Calculated properties

[r2SCAN+rVV10] (001)-oriented polar orthorhombic HfO2 (space group Pca2_1) between short-circuited (110)-oriented tungsten electrodes, 8 cation planes thick, bcc W strained to fit the film, abrupt single-domain model, polarization counted from cubic fluorite, with 1 O removed for each outermost cation at its top interface, polarized away from the top interface (remark: the same calculation in HSE06 missed its lab check): n-type Schottky barrier with polarisation pointing away from the interface = 1.72 eV, electron Schottky barrier height with polarization pointing toward the interface = 2.38 eV, p-type Schottky barrier with polarisation pointing away from the interface = 3.28 eV, E_F − E_V at the interface that the polarisation points towards = 2.63 eV
[r2SCAN+rVV10] short-circuited RuO2(100)/Hf0.5Zr0.5O2(001)/RuO2(100) capacitor with a polar Pca2_1 film and O-terminated electrodes, 8 cation planes thick, ordered alloy, rutile RuO2 strained to fit the film, abrupt single-domain model, polarization counted from cubic fluorite, with 1/2 O added for each outermost cation at its top interface, polarized toward the top interface (remark: the same calculation in HSE06 missed its lab check): n-type Schottky barrier with polarisation pointing away from the interface = 3.64 eV, electron Schottky barrier height with polarization pointing toward the interface = 4.09 eV, p-type Schottky barrier with polarisation pointing away from the interface = 1.01 eV, E_F − E_V at the interface that the polarisation points towards = 0.56 eV
[RPBE on r2SCAN+rVV10 geometries] shorted capacitor of polar (Pca21) Hf0.5Zr0.5O2 (001) on Ti-ended TiN(111) and under Ir(111), 8 cation planes thick, ordered alloy, rock-salt TiN and fcc Ir strained to fit the film, abrupt single-domain model, polarization counted from cubic fluorite, polarized toward the top interface (remark: the same calculation in HSE06 missed its lab check; the top electrode is strained by up to 6.9%): n-type Schottky barrier with polarisation pointing away from the interface = 1.02 eV, electron Schottky barrier height with polarization pointing toward the interface = 2.67 eV, p-type Schottky barrier with polarisation pointing away from the interface = 3.18 eV, E_F − E_V at the interface that the polarisation points towards = 1.53 eV
[PBEsol on r2SCAN+rVV10 geometries] shorted capacitor of wurtzite Al0.67Sc0.33N (0001) on Pt(111) and under Hf-ended HfN(111), 8 cation planes thick, ordered alloy with zigzag chains of the rarer cation, fcc Pt and rock-salt HfN strained to fit the film, abrupt single-domain model, polarized away from the top interface (remark: the same calculation in HSE06 missed its lab check): n-type Schottky barrier with polarisation pointing away from the interface = 0.70 eV, electron Schottky barrier height with polarization pointing toward the interface = 1.93 eV, p-type Schottky barrier with polarisation pointing away from the interface = 2.21 eV, E_F − E_V at the interface that the polarisation points towards = 0.98 eV